First-principles data

| crystal | space group | system | method | bulk modulus B [GPa] |
|---|---|---|---|---|
| PdGe2 | Cmce, #64 | - | r2SCAN | 116 |
| Pd5MnSb | P4/mmm, #123 | - | PBEsol | 162 |
| Zn3PtBa | Pm-3m, #221 | - | SG4 | 71 |
| CuSr | Pm-3m, #221 | - | vdW-DF-cx | 39 |
| Hg2SiSe4 | I-42m | on the lattice of Hg2SiS4 | HSE06 | 50 |
| Mo2LaSiGeC | P4mm, #99 | - | PBEsol | 174 |
| BaHSI | P63mc, #186 | - | PBEsol | 19 |
| LaTiAl2O6 | P4/mmm | - | SevenNet-0 (machine-learned potential) | 220 |
| In2MgSeSTe2 | Pc, #7 | - | MACE-MPA-0+D3(BJ) (machine-learned potential) | 32 |
| PbPd7 | Fm-3m, #225 | constrained to the Ag7Pb lattice | PET-OMat-S (machine-learned potential) | 53 |
| LuHBrI | P-3m1, #164 | - | PET-MAD-S 1.6+D3(BJ) (machine-learned potential) | 32 |
| HgCaAs | C2/m, #12 | - | PBEsol+D3 | 66 |
| FeScSrBaO6 | F-43m, #216 | constrained to the BaSrScTiO6 lattice | r2SCAN | 116 |
| CuNiCo4 | P3m1, #156 | - | PET-OMat-S (machine-learned potential) | 174 |
| In5AuLa | P4/mmm, #123 | - | SevenNet-0 (machine-learned potential) | 48 |
| Nb4Ge4BiSb3 | I4mm, #107 | - | PET-OMat-S (machine-learned potential) | 116 |